monoclinic In3SiCN3 (Pm, monoclinic) by PET-OMat-S (machine-learned potential) → heat of formation -0.03 eV atom⁻¹
monoclinic Sc3Br2ClI6 (Cm, monoclinic) by HSE06+D3(BJ) → heat of formation -1.68 eV atom⁻¹
ZrPtS3Te (P3m1) by rVV10 → heat of formation -0.84 eV atom⁻¹
monoclinic In2Ga3P4Sb (Cm, monoclinic) by PET-OMAD-S (machine-learned potential) → heat of formation -0.25 eV atom⁻¹
hexagonal Ta3Ti2CN4 (P-6m2, hexagonal) by r2SCAN-L → heat of formation -1.15 eV atom⁻¹
cubic Cu6BSn2 (Fm-3m, cubic) by r2SCAN+rVV10 → heat of formation 0.21 eV atom⁻¹
tetragonal SrCuSi3 (I4mm, tetragonal) by hybrid DFT (HSE06) → heat of formation -0.23 eV atom⁻¹
hexagonal CaInGe (P63/mmc, hexagonal) by GAM → heat of formation -0.09 eV atom⁻¹
MnVCo6Al4 (I4/mmm) by revTPSS (remark: doubtful: it includes the strain energy of another functional's geometry) → heat of formation -0.45 eV atom⁻¹
tetragonal Cs4Li4PoTe3 (I4mm, tetragonal) by DFT (PBEsol) → heat of formation -1.05 eV atom⁻¹
trigonal In2Ga2STe3 (P3m1, trigonal) by HSE06+D3(BJ) → heat of formation -0.44 eV atom⁻¹
trigonal Cd2SrO3 (P-3m1, trigonal) by DFT (r2SCAN) → heat of formation -1.83 eV atom⁻¹
cubic ZrIrZnIn (F-43m, cubic) by DFT (r2SCAN) → heat of formation -0.53 eV atom⁻¹
tetragonal LaTi2Zn (P4/mmm, tetragonal) by DFT (r2SCAN) → heat of formation 0.11 eV atom⁻¹
orthorhombic LiAg3TiSe2S2 (Cmm2, orthorhombic) by DFT (PBEsol) → heat of formation -0.65 eV atom⁻¹
tetragonal strontium disulfide (I4/mcm, tetragonal) by DFT (r2SCAN) → heat of formation -1.65 eV atom⁻¹
cubic Na3AgI3Br (Pm-3m, cubic) by vdW-DF-cx → heat of formation -1.37 eV atom⁻¹
orthorhombic InAlPAs (Pmm2, orthorhombic) by DFT (PBEsol) → heat of formation -0.34 eV atom⁻¹
monoclinic NbVC (P21/m, monoclinic) by DFT (PBEsol) → heat of formation -0.48 eV atom⁻¹
MoNi3 (P63/mmc) by DFT (PBEsol) → heat of formation -0.06 eV atom⁻¹
cubic MgNbOsGa (F-43m, cubic) by PET-MAD-S 1.6+D3(BJ) (machine-learned potential) → heat of formation -0.25 eV atom⁻¹
PbLaAgSeTe2 (Cmcm) by r2SCAN+SOC → heat of formation -0.98 eV atom⁻¹
rhombohedral tungsten diboride (R-3m, rhombohedral) by BEEF-vdW → heat of formation -0.33 eV atom⁻¹
trigonal NbTaAl10 (P312, trigonal) by DFT (PBEsol) → heat of formation -0.19 eV atom⁻¹